Q: What does r2SCAN+rVV10 with HSE06 band edges give for stannite-type Cu2CdGeTe4(110) with a rhombohedral GeTe(11-20) overlayer?
A: The VBO (GeTe relative to Cu2CdGeTe4) is 0.455 eV and the CBO (GeTe relative to Cu2CdGeTe4) is 0.635 eV.

Q: What does r2SCAN+rVV10 with HSE06 band edges give for cubic SiGe(110) with a cubic LaN(100) overlayer, lattice match 2?
A: The VBO (LaN relative to SiGe) is -0.873 eV and the CBO (LaN relative to SiGe) is -1.24 eV.

Q: What does r2SCAN+rVV10 with HSE06 band edges give for Fm-3m GeTe(110) on R-3m CaCN2(01-12)?
A: The VBO (GeTe relative to CaCN2) is 1.63 eV and the CBO (GeTe relative to CaCN2) is -2.94 eV.

Q: What does r2SCAN+rVV10 with HSE06 band edges give for orthorhombic perovskite GdGaO3(100) with a tetragonal ZnSiAs2(110) overlayer (remark: 4f levels left out)?
A: The VBO (ZnSiAs2 relative to GdGaO3) is 3.96 eV and the CBO (ZnSiAs2 relative to GdGaO3) is -0.170 eV.

Task: estimate the r2SCAN+rVV10 with HSE06 band edges result for cubic Ge(110) with a tetragonal Li2CN2(101) overlayer.
Answer: VBO (Li2CN2 relative to Ge) -2.32 eV and CBO (Li2CN2 relative to Ge) 1.93 eV

Q: What does r2SCAN+rVV10 with HSE06 band edges give for rhombohedral GeSb2Te4(0001) with a hexagonal MoS2(0001) overlayer?
A: The VBO (MoS2 relative to GeSb2Te4) is -1.00 eV and the CBO (MoS2 relative to GeSb2Te4) is 0.215 eV.

Q: What does r2SCAN+rVV10 with HSE06 band edges give for tetragonal Rb2CaH4(001) with a cubic GaN(110) overlayer, lattice match 2?
A: The VBO (GaN relative to Rb2CaH4) is 1.61 eV and the CBO (GaN relative to Rb2CaH4) is 0.191 eV.

Task: estimate the r2SCAN+rVV10 with HSE06 band edges result for cubic CaS(100) with a hexagonal AgCoO2(0001) overlayer.
Answer: VBO (AgCoO2 relative to CaS) 1.96 eV and CBO (AgCoO2 relative to CaS) 1.36 eV

Task: estimate the r2SCAN+rVV10 with HSE06 band edges result for I4/mmm Sr2ZnN2(001) on Fd-3m MgAl2O4(100).
Answer: VBO (Sr2ZnN2 relative to MgAl2O4) 3.57 eV and CBO (Sr2ZnN2 relative to MgAl2O4) -2.08 eV

Q: What does r2SCAN+rVV10 with HSE06 band edges give for SiO2(101) (P41212) with an orthorhombic RuP2(010) overlayer?
A: The VBO (RuP2 relative to SiO2) is 3.95 eV and the CBO (RuP2 relative to SiO2) is -2.56 eV.

Task: estimate the r2SCAN+rVV10 with HSE06 band edges result for Pm-3m TlBr(110) on P63/mmc MoSe2(0001), fit 2.
Answer: VBO (TlBr relative to MoSe2) -0.403 eV and CBO (TlBr relative to MoSe2) 0.0459 eV

Task: estimate the r2SCAN+rVV10 with HSE06 band edges result for hexagonal CuAlO2(10-10) with a hexagonal WS2(0001) overlayer.
Answer: VBO (WS2 relative to CuAlO2) 0.668 eV and CBO (WS2 relative to CuAlO2) -1.33 eV

When the interface of ZnO with Si is measured, the valence band offset is 3.37 eV (Si's edge is the higher, film, B-doped hydrogenated microcrystalline Si on Al-doped ZnO, corrected for band bending, hard X-ray photoelectron spectroscopy).
Q: What does r2SCAN+rVV10 with HSE06 band edges give for P63mc ZnO(0001)B on Fd-3m Si(111), fit 3?
A: The VBO (ZnO relative to Si) is -2.24 eV and the CBO (ZnO relative to Si) is -0.831 eV.

Q: What does r2SCAN+rVV10 with HSE06 band edges give for hexagonal MoTe2(0001) with a cubic InSb(111)B overlayer, lattice match 2?
A: The VBO (InSb relative to MoTe2) is 0.878 eV and the CBO (InSb relative to MoTe2) is -0.242 eV.

Task: estimate the r2SCAN+rVV10 with HSE06 band edges result for monoclinic ZrSe3(001) with a rhombohedral BiI3(01-12) overlayer.
Answer: VBO (BiI3 relative to ZrSe3) -0.698 eV and CBO (BiI3 relative to ZrSe3) 0.357 eV

Task: estimate the r2SCAN+rVV10 with HSE06 band edges result for L-Mg2NF(001) with a rock-salt NiO(100) overlayer.
Answer: VBO (NiO relative to Mg2NF) -0.456 eV and CBO (NiO relative to Mg2NF) 0.500 eV

Q: What does r2SCAN+rVV10 with HSE06 band edges give for Fd-3m Si(100) on Fm-3m MgSe(100)?
A: The VBO (Si relative to MgSe) is 1.18 eV and the CBO (Si relative to MgSe) is -0.245 eV.

Q: What does r2SCAN+rVV10 with HSE06 band edges give for wurtzite-stannite Cu2HgSiSe4(110) with a cubic GaN(111)A overlayer?
A: The VBO (GaN relative to Cu2HgSiSe4) is -1.16 eV and the CBO (GaN relative to Cu2HgSiSe4) is 0.808 eV.

Q: What does r2SCAN+rVV10 with HSE06 band edges give for cubic LaAlO3(110) with a trigonal SrMg2As2(0001) overlayer?
A: The VBO (SrMg2As2 relative to LaAlO3) is 3.48 eV and the CBO (SrMg2As2 relative to LaAlO3) is 0.474 eV.

Task: estimate the r2SCAN+rVV10 with HSE06 band edges result for rhombohedral MgCN2(01-12) with a tetragonal ZnP2(001) overlayer.
Answer: VBO (ZnP2 relative to MgCN2) 1.71 eV and CBO (ZnP2 relative to MgCN2) -1.19 eV

Q: What does r2SCAN+rVV10 with HSE06 band edges give for orthorhombic perovskite NdScO3(100) with a monoclinic Cu2SnS3(010) overlayer (remark: 4f levels left out)?
A: The VBO (Cu2SnS3 relative to NdScO3) is 2.67 eV and the CBO (Cu2SnS3 relative to NdScO3) is -2.84 eV.

Q: What does r2SCAN+rVV10 with HSE06 band edges give for tetragonal SnO2(101) with a monoclinic Ga2O3(100) overlayer?
A: The VBO (Ga2O3 relative to SnO2) is 0.0917 eV and the CBO (Ga2O3 relative to SnO2) is 1.41 eV.

Measurements on the interface of MgO with SrTiO3 find a valence band offset of 0 eV (in size).
Task: estimate the r2SCAN+rVV10 with HSE06 band edges result for cubic SrTiO3(100) with a B1 MgO(100) overlayer.
Answer: VBO (MgO relative to SrTiO3) -0.339 eV and CBO (MgO relative to SrTiO3) 3.02 eV

Task: estimate the r2SCAN+rVV10 with HSE06 band edges result for cubic Ge(110) with a cubic antiperovskite Ca3PN(110) overlayer.
Answer: VBO (Ca3PN relative to Ge) -0.486 eV and CBO (Ca3PN relative to Ge) 0.461 eV